Within rev-vdW-DF2, the reaction HF* → F* + H* on Al-terminated γ-TiAl(110) precovered with 21.2 F per nm² (1.37 nm² cell) (remark: the layer has a lower arrangement that the search missed; the surface itself rearranges; the layer rearranges into a lower form than its reference; may include a further rebuilding of the surface; the layer is metastable) is found to have a F-H separation at the saddle point for the dissociating bond of 1.04 Å, a transition-state imaginary-mode wavenumber with immobile slab atoms, sign dropped of 307 cm-1, a net Bader charge on the adsorbate in the activated complex of -0.28 e and a ΔE_ZPE‡ for the forward reaction of -0.10 eV.